Calculated properties

We ran HISS on the Pb2CdS2Se (010) surface (P1) (film thickness 8.4 Å) and found that its ionization energy is 5.61 eV.

We ran HISS on the CoPSe (100) surface (P21/c) (film thickness 11.1 Å) (remark: doubtful: it includes the strain energy of another functional's geometry) and found that its E_surf is 0.69 J m⁻².

When the (010) surface of HfZr2TiN2 (Amm2) (15.2 Å film) is calculated with DFT (r2SCAN), the calculated band gap E_g is 0.00 eV.

We ran DFT (r2SCAN) on S substituting for Se in Sc2Se (P63/mmc) (1 in 8) and found that its DOS near E_F (about ±0.4 eV) is 1.263 states/eV per atom.

We ran HSE12s on the BaPtGa (100) surface (P4/nmm) (film thickness 4.6 Å) (remark: doubtful) and found that its DOS near E_F (about ±0.2 eV) is 0.605 states/eV per atom.

We ran DFT (PBEsol) on Ru substituting for Ir in TiIr2Al8 (Immm) (1 in 6) and found that its substitution energy is 0.81 eV.

We ran BLYP on neutral interstitial P (P_{i}) in In7NP3As3 (Imm2) (28-atom cell, μ_i = μ_i(pure element)) (remark: doubtful: it includes the strain energy of another functional's geometry) and found that its E_f is 3.74 eV.

We ran DFT (r2SCAN) on Se at the Te position (Se_{Te}) (4-fold site) in Pt4AgTe8 (I-4m2) (1/16 substitution) and found that its unit cell dimension a is 7.994 Å, its c is 11.31 Å, its average bond length at the dopant site (4 nearest neighbors) is 2.617 Å and its relative change in mean atomic volume is -1.379 %.

When Ac4Cu2Ag2O4SeS3 (Fmm2) is calculated with hybrid DFT (HSE06), the volume is 19.8 Å³/atom.

We ran DFT (r2SCAN) on TiCrAlC (P-6m2) and found that its DOS near E_F (about ±0.4 eV) is 0.678 states/eV per atom.

When the LuAu3 (100) surface (Pmmn) (film thickness 7.4 Å) is calculated with BEEF-vdW (remark: doubtful: it includes the strain energy of another functional's geometry), the E_surf is 0.90 J m⁻².

When Pt6Te7I (R3m) (dopants far apart) is calculated with DFT (r2SCAN) (remark: doubtful: the reference from which the result counts may be unsound), the binding energy E_b of the defect pair (negative for attraction) is -0.130 eV.